Cd4SeS3 [R3m] by r²SCAN+rVV10 → electron effective mass 0.15 m₀
K2AgF4 [P21/c] by DFT-r2SCAN → electron effective mass 16.00 m₀
C9H9ClN4O [P-1] by r²SCAN+rVV10 → electron effective mass 4.20 m₀
Be3EuO4 [P-62c] by DFT-r2SCAN → electron effective mass 0.61 m₀